The (10-17) surface of layered LiCoO2 (R-3m) (no spin) was studied in r2SCAN+U, where its surface energy γ equals 1.48 J/m2.
Lu$_2$Ba$_3$O$_6$ (P4$_2$/ncm) was studied in r2SCAN meta-GGA, where its mass per unit volume equals 7.20 g cm⁻³, its decomposition energy ΔE$_d$ (compound minus competing phases) equals 16 meV per atom and its energy of cohesion equals 6.16 eV/atom.
Within r2SCAN meta-GGA, GaPt$_4$Ni$_3$ (I4/mmm) is found to have a magnetization M of 0.42 μB/atom.
The (001) surface plane of InAsO$_3$ (Pnma) was studied in r2SCAN meta-GGA, where its IP equals 6.30 eV.
Fe6Ga2B (Fm-3m) (double counting: fixed, bands: r2scan, kelvin: 600) was studied in r2SCAN+DMFT at 600 K with a fixed double counting, where its relative change in ρ at one-tenth of the assumed scattering rate equals 9 %, its DMFT power factor in the paramagnetic state at 600 K equals 0.0 μW/(cm K²) and its electronic thermal conductivity κ$_e$ in the paramagnetic state at 600 K from DMFT equals 11.8 W/(m K).
Y$_4$GeN$_3$ (P6$_3$/mmc) was studied in r2SCAN meta-GGA, where its RMS Fermi velocity v$_F$,rms equals 6.87 10⁵ m/s, its plasma frequency ω$_p$ along a equals 3.79 eV, its b-axis plasma energy ħω_p equals 3.79 eV and its unscreened plasma frequency along c equals 1.30 eV.
CoSr$_2$TeO$_6$ (R$\bar{3}$) was studied in r2SCAN+U, where its cell volume per atom equals 12.6 Å³/atom.
chalcopyrite lithium indium telluride was studied in HSE06 hybrid DFT, where its cell volume per atom equals 33.1 Å³/atom.